Simulation summary

reaction intermediate of HfF4 + Al(CH3)3 → Hf(CH3)F3 + Al(CH3)2F (ligand exchange, gas phase), total spin 0, having both the existing and the new bonds; ωB97X-D3(BJ); S_rel (298 K, 1 bar, separated reactants as zero): -168.7 J/(mol K); overall charge on the first reactant's atoms by Hirshfeld (stockholder) partitioning: -0.09 e
reactant-complex minimum on the gas-phase potential energy surface for HF + Si(NH2)(OSiH3)3 → NH3 + SiF(OSiH3)3, singlet; second reactant: a molecular model of an amino group on oxide; surface modeled: silicon oxynitride; ωB97X-D3(BJ); S_rel (298 K, 1 bar, separated reactants as zero): -148.2 J/(mol K); overall charge on the first reactant's atoms by Hirshfeld (stockholder) partitioning: -0.08 e
precursor complex in the gas-phase ligand metathesis of WO2Cl2 with AlI3 giving WO2ClI and AlClI2, 2S+1 = 1; ωB97X-D3(BJ); S_rel (298 K, 1 bar, separated reactants as zero): -173.6 J/(mol K); length of the additional O-Al bond between the two reactants: 1.79 Å; Mayer bond order of the additional O–Al bond between the two reactants: 0.80; overall charge on the first reactant's atoms by Hirshfeld (stockholder) partitioning: -0.05 e
the reactant complex of the gas-phase reaction Si(OCH3)3(CH2CH2CH3) + Si(OH)(NH2)3 → Si(NH2)3(OSi(OCH3)2(CH2CH2CH3)) + CH3OH, singlet; second reactant: a molecular model of a silanol on nitride; surface modeled: silicon nitride; ωB97X-D3(BJ); S_rel (298 K, 1 bar, separated reactants as zero): -176.8 J/(mol K); overall charge on the first reactant's atoms by Hirshfeld (stockholder) partitioning: 0.08 e